{"formula": "Ta2WTi", "sg": "F-43m", "xc": "EAM (force field)", "remark": "without LO-TO splitting", "highest phonon wavenumber at q = 0 (without LO–TO splitting) [cm-1]": 242}
{"formula": "Zr4LiZn3", "sg": "P4/mmm", "xc": "DFT (r2SCAN)", "formation enthalpy [eV atom⁻¹]": -0.2}